the reaction CH3OH* → CH3O* + H* on Mo(321) precovered with 3.6 N(CH3)2 per nm², 1.11 nm² cell by optB88-vdW//rev-vdW-DF2 (remark: the same calculation in rev-vdW-DF2 missed its lab check on clean surfaces' barriers) => energy barrier for the surface reaction from the adsorbed initial state 0.25 eV, E_a of the reverse step, with the products adsorbed apart as the reference 2.07 eV, transition-state destabilisation relative to the clean surface, both energies referenced to the gas (positive = less stable) 0.55 eV
the reaction (CH3)2NNH2* → N(CH3)2* + NH2* on Rh(111) precovered with 3.0 PF3 per nm², 1.01 nm² cell by r2SCAN+rVV10//rev-vdW-DF2 (remark: the same calculation in rev-vdW-DF2 missed its lab check on clean surfaces' barriers; the layer rearranges into a higher form than its reference, and a lower one may exist; the slab's lower magnetic state isn't used) => energy barrier for the surface reaction from the adsorbed initial state 0.80 eV, transition-state destabilisation relative to the clean surface, both energies referenced to the gas (positive = less stable) 0.00 eV
the reaction Al(CH3CH(CH2)CH3)2(dmap)* → Al(CH3CH(CH2)CH3)(dmap)* + CH3CH(CH2)CH3* on Al-terminated Ni2Al3(10-11), dmap: 1-dimethylamino-2-propoxide by rev-vdW-DF2 (remark: this method missed its lab check) => energy barrier for the surface reaction from the adsorbed initial state 0.41 eV, E_TS − E(gas-phase reactant) -1.58 eV
reaction Al(CH3CH(CH2)CH3)Cl2* → AlCl2* + CH3CH(CH2)CH3* on Al/Cu-terminated η2-CuAl(001) (axes b < c < a) by rev-vdW-DF2 (remark: this method missed its lab check) => energy barrier for the surface reaction from the adsorbed initial state 0.59 eV, E_TS − E(gas-phase reactant) -1.64 eV